{"formula": "Mg6CuGa2", "sg": "P-62m", "case": "neutral Ga vacancy, 27-atom cell", "xc": "TPSS", "mean density of states in a window of roughly ±0.4 eV centred on EF [states/eV per atom]": 0.362}
{"formula": "Ta5W2CN6", "sg": "No. 156", "case": "niobium substitutional on tantalum (NbTa) (site 3 of 5), with 20% niobium", "xc": "r2SCAN+SOC", "mean density of states in a window of roughly ±0.4 eV centred on EF [states/eV per atom]": 0.285}
{"formula": "Sr4CaAl9", "sg": "No. 166", "xc": "r²SCAN", "mean density of states in a window of roughly ±0.4 eV centred on EF [states/eV per atom]": 0.412}
{"formula": "Pt2Se3Te", "sg": "No. 1", "case": "neutral platinum on the tellurium site (PtTe) (site 2 of 2), 36 atoms per supercell", "xc": "HSE06+D3(BJ)", "mean density of states in a window of roughly ±0.4 eV centred on EF [states/eV per atom]": 0.128}
{"formula": "Rb2WF4Cl2", "sg": "No. 12", "xc": "r²SCAN", "mean density of states in a window of roughly ±0.4 eV centred on EF [states/eV per atom]": 0.639}
{"formula": "TiSi4TaC6", "sg": "No. 156", "case": "phosphorus substitutional on silicon (PSi) (site 1 of 4), 1 in every 16 substituted", "xc": "GGA-PBEsol", "mean density of states in a window of roughly ±0.4 eV centred on EF [states/eV per atom]": 0.179}
{"formula": "ScNbC2", "sg": "No. 194", "case": "tungsten substitutional on scandium (WSc), 1 in every 8 substituted", "xc": "r2SCAN+SOC", "mean density of states in a window of roughly ±0.4 eV centred on EF [states/eV per atom]": 0.337}
{"formula": "SrRuZnP", "sg": "No. 129", "case": "neutral vacant zinc site (VZn), 32 atoms per supercell", "xc": "r²SCAN", "mean density of states in a window of roughly ±0.4 eV centred on EF [states/eV per atom]": 0.438}
{"formula": "Rh2InSi", "sg": "No. 123", "case": "tin substitutional on indium (SnIn), 1 in every 8 substituted", "xc": "r²SCAN", "mean density of states in a window of roughly ±0.4 eV centred on EF [states/eV per atom]": 0.334}
{"formula": "CrPtPd6", "sg": "No. 123", "case": "silver substitutional on platinum (AgPt), 1 in every 4 substituted", "xc": "mBEEF", "mean density of states in a window of roughly ±0.4 eV centred on EF [states/eV per atom]": 1.196, "spin polarization near the Fermi level [%]": 38.27, "highest spin magnetic moment among all atomic sites [μ_B]": 3.510}
{"formula": "SrPd6Sb4", "sg": "No. 187", "case": "neutral palladium on the antimony site (PdSb) (9-fold site), 33 atoms per supercell", "xc": "HISS", "mean density of states in a window of roughly ±0.4 eV centred on EF [states/eV per atom]": 0.367}
{"formula": "Ta2W9Mo", "sg": "No. 139", "case": "neutral vacant tungsten site (VW) (site 1 of 4), 24 atoms per supercell", "xc": "GGA-PBEsol", "mean density of states in a window of roughly ±0.4 eV centred on EF [states/eV per atom]": 0.544}
{"formula": "Ti3Ir2Zn3", "sg": "No. 189", "xc": "r2SCAN+SOC", "mean density of states in a window of roughly ±0.4 eV centred on EF [states/eV per atom]": 0.576}
{"formula": "Pt2PdNi5", "sg": "R3m", "case": "Co substituting for Ni (site 4 of 5), 5% Co", "xc": "GGA-PBEsol", "mean density of states in a window of roughly ±0.4 eV centred on EF [states/eV per atom]": 1.413, "spin polarization near the Fermi level [%]": -61.50, "total spin magnetic moment of the cell [μ_B]": 18.3, "highest spin magnetic moment among all atomic sites [μ_B]": 1.963}
{"formula": "Nb4Co3Rh", "sg": "No. 42", "xc": "r²SCAN", "mean density of states in a window of roughly ±0.4 eV centred on EF [states/eV per atom]": 0.997}
{"formula": "AuCuAl", "sg": "No. 40", "case": "indium substitutional on gold (InAu), 1 in every 12 substituted", "xc": "optPBE-vdW", "mean density of states in a window of roughly ±0.4 eV centred on EF [states/eV per atom]": 0.242}
{"formula": "Sr3Ag8Sn", "sg": "No. 8", "case": "neutral interstitial argon atom (Ar(i)), 36 atoms per supercell", "xc": "GGA-PBEsol", "mean density of states in a window of roughly ±0.4 eV centred on EF [states/eV per atom]": 0.409}
{"formula": "Ca6RuO8", "sg": "I4/mmm", "case": "neutral O vacancy (5-fold site), 30-atom cell", "xc": "BEEF-vdW", "remark": "doubtful: the average over energy may be far from the value at the Fermi level itself, and can even change the other way", "mean density of states in a window of roughly ±0.4 eV centred on EF [states/eV per atom]": 0.221, "spin polarization near the Fermi level [%]": -92.71}
{"formula": "ZrTaC2", "sg": "No. 166", "xc": "r²SCAN", "mean density of states in a window of roughly ±0.4 eV centred on EF [states/eV per atom]": 0.245}
{"formula": "Pt7Ge", "sg": "Fm-3m", "xc": "rev-vdW-DF2", "mean density of states in a window of roughly ±0.4 eV centred on EF [states/eV per atom]": 0.988}
{"formula": "Ca4SnP", "sg": "No. 123", "case": "indium substitutional on tin (InSn), 1 in every 4 substituted", "xc": "TM", "mean density of states in a window of roughly ±0.4 eV centred on EF [states/eV per atom]": 0.395}
{"formula": "BaSrMg2Ag2", "sg": "No. 42", "xc": "LDA", "mean density of states in a window of roughly ±0.4 eV centred on EF [states/eV per atom]": 0.633}
{"formula": "Ca3Cu2Mn2As4", "sg": "No. 164", "case": "zinc substitutional on arsenic (ZnAs) (3-fold site), 1 in every 12 substituted", "xc": "r²SCAN", "mean density of states in a window of roughly ±0.4 eV centred on EF [states/eV per atom]": 0.184, "spin polarization near the Fermi level [%]": 10.57, "highest spin magnetic moment among all atomic sites [μ_B]": 4.170}
{"formula": "ZrTi6N7", "sg": "No. 166", "xc": "GGA-PBEsol", "mean density of states in a window of roughly ±0.4 eV centred on EF [states/eV per atom]": 0.402}